Computed values

Crystal	Case	Theory	Remark	Result
low-density amorphous InGaZnO4 (4.75 g/cm³)	In atom (with a share of the trapped electrons; neighbours O at 2.15, 2.18 and 2.19 Å; nearest metal Ga at 2.77 Å; 1.6 Å from the defect) at an O vacancy (charge 0; the missing O was bonded to 1 In and 1 Ga; nearest metals In at 1.6 Å, Ga at 1.6 Å, In at 3.2 Å, Zn at 3.6 Å and Ga at 3.8 Å)	HSE06 on r2SCAN geometries	such values missed their lab check, which had only other elements; a learned potential made the glass	¹¹⁵In quadrupolar coupling constant C_Q -333 MHz; quadrupole asymmetry parameter η 0.66
amorphous In-Ga-O with In:Ga = 1:1	In atom (bonded to 6 O; 3.50 Å from the defect) at an O vacancy holding two H (charge +2; as one H on metal and a hydroxyl; the missing O was bonded to 1 In and 2 Ga; nearest metals Ga at 1.8 Å, Ga at 1.9 Å, In at 2.4 Å, Ga at 3.4 Å and In at 3.8 Å)	HSE06 on r2SCAN geometries	such values missed their lab check, which had only other elements; a learned potential made the glass	¹¹⁵In quadrupolar coupling constant C_Q 171 MHz